At the HSE06 hybrid DFT level, L12 Co₃Cr in Pm3̄m (remark: doubtful: the cells may be in different spin or electronic states, so their differences needn't come from the stated change) shows a net magnetic moment of 0.22 μB per atom.
At the GAM level, Mo₄TaW in P3̄m1 shows a density of states within about 0.2 eV of the Fermi level of 0.416 states/eV per atom.
At the r2SCAN meta-GGA level, AlOY₃ in Pm3̄m shows a bulk modulus of 89 GPa.
At the r2SCAN meta-GGA level, FeNiPt in I4mm shows a density of states within about 0.2 eV of the Fermi level of 0.708 states/eV per atom, a mean Fermi velocity of 4.475 10⁵ m/s, a spin polarisation near the Fermi level of -56.33 %, a shear modulus (Hill average) of 75.07 GPa, a Young's modulus (Hill average) of 201.7 GPa and an elastic constant C11 of 320.3 GPa.
At the PET-OMat-S (machine-learned potential) level, AgAu₃Nb in Cm shows a volume of 17.8 Å³ per atom.
At the HSE06 hybrid DFT level, CoCu₄Sn in F4̄3m (remark: not the ground state) shows a bulk modulus of 108 GPa.
At the vdW-DF3-opt2 level, Br₂Cl₂Cs₂Pt in Pmm2 (remark: without LO-TO splitting) shows a highest zone-center phonon frequency of 298 cm⁻¹.
At the HISS level, MnFe2Co in R-3m shows a theoretical band gap of 0.00 eV.
At the r2SCAN meta-GGA level, AlLuNb₂O₈ in Cm (at the lattice parameters of LuGaNb₂O₈) shows a static dielectric constant of 17.6.
According to DFT (PBEsol), Al₂CuRu₃ in P3m1 (at the lattice parameters of Ag₃CuAl₂) has a density of states within about 0.2 eV of the Fermi level of 0.964 states/eV per atom, a Drude plasma energy (mean over directions) of 3.738 eV, a Drude plasma energy (in the basal plane) of 4.240 eV, a Drude plasma energy (along c) of 2.444 eV, a resistivity times mean free path, ρλ (mean over directions) of 11.32 10⁻¹⁶ Ω m² and a resistivity times mean free path, ρλ (in the basal plane) of 8.513 10⁻¹⁶ Ω m².
According to OFR2, Ga₄HfMo₂Ti₅ in C2/m (+2.4% (001) biaxial strain, out-of-plane dimension fixed) has a density of states within about 0.4 eV of the Fermi level of 0.608 states/eV per atom.
According to OFR2, N₅TaW₄ in Amm2 has a volume of 10.3 Å³ per atom.
At the DFT (PBEsol) level, ordered Sn₀.₂₅Ge₀.₇₅ in R3̄m (+2% [112̄0] uniaxial strain) shows a volume of 26.0 Å³ per atom.
According to MACE-MPA-0 (machine-learned potential), GaHfSe in P4/nmm has a shear modulus (Hill average) of 54.53 GPa, a Young's modulus (Hill average) of 138.2 GPa, an elastic constant C11 of 148.6 GPa, an elastic constant C12 of 96.04 GPa, an elastic constant C13 of 61.60 GPa and an elastic constant C33 of 157.4 GPa.
At the DFT-LDA level, L12 TiCo3 in Pm-3m (remark: doubtful) shows a lowest optical phonon at the zone centre (negative if imaginary) of 210.0 cm⁻¹.
At the r2SCAN meta-GGA level, Ga₃N₇Sc₄ in R3m shows a lowest optical phonon at the zone centre (negative if imaginary) of 74.01 cm⁻¹, a mean electronic relative permittivity of 8.658 and a long-wavelength refractive index (mean over directions) of 2.942.
According to r²SCAN+SOC, Ga₂SeY₂ in R3̄m has a volume of 22.3 Å³ per atom.
At the SOGGA level, ceria (CeO2) in Fm-3m (-0.75% uniaxial strain along [001]) shows an energy relative to the unstrained cell of 0.794 meV/atom and a uniaxial stress, positive in tension of -2.335 GPa.
At the r2SCAN meta-GGA level, Co₂Ge₂Ni in R3m shows a lattice constant a of 3.879 Å, a lattice constant c of 13.54 Å, a density of 9.086 g/cm³, a mean distance to the nearest neighbour of 2.350 Å, a shortest distance from Ni to its first shell of neighbours of 2.353 Å and a longest distance from Ni to its first shell of neighbours of 2.964 Å.
At the r2SCAN meta-GGA level, O₃RhSr in Imma (remark: without LO-TO splitting) shows a highest zone-center phonon frequency of 598 cm⁻¹.
According to vdW-DF-cx, CdMg₂Se₄Zn in P4̄m2 has a theoretical band gap of 1.57 eV.
At the HSE06 hybrid DFT level, Br₂Cs₂I₄MnSr in I4/mmm (remark: doubtful: the cell and its end members may not have kept one structure) shows an energy of mixing from Cs2SrMnBr6 and Cs2SrMnI6 in the Fm-3m structure of 1.288 meV/atom.
At the HSE06 hybrid DFT level, AuHf₂Ru in Fm3̄m (at the lattice parameters of Hf₂RuCu) shows a density of states within about 0.2 eV of the Fermi level of 0.575 states/eV per atom and a mean Fermi velocity of 5.397 10⁵ m/s.
According to DFT (PBEsol), AlAuCs₂H₆ in Cm (remark: doubtful) has a mean electron effective mass of 0.93 electron masses.